Computed values

compound; space group; system; method; remark; ¹⁷O A_iso [MHz]; anisotropic ¹⁷O hyperfine coupling constant b (A∥ = a + 2b) [MHz]; ¹⁷O CQ [MHz]; net spin within the atom's Voronoi cell [electrons]
monoclinic HfO2; #14; N-on-O substitution next to a N-on-O substitution, charge +3, spin 1/2, on the O site with 3 Hf at a mean 2.08 Å and the O site with 3 Hf at a mean 2.08 Å, about C1 symmetry, nucleus: O with 4 Hf at 2.11 to 2.29 Å, 2.81 Å from the atom with the most spin; PBEsol on HSE06 geometries; -; -2.63; -2.65; 0.90; 0.019
α-quartz SiO2; #154; Cu interstitial next to an Al-on-Si substitution, charge -1, spin 1/2, about C2 symmetry, nucleus: O with 2 Si at 1.60 to 1.72 Å, 2.54 Å from the atom with the most spin, mean of 2 alike; PBEsol on HSE06 geometries; this charge is never the stable one; -102; -23.1; -4.21; 0.151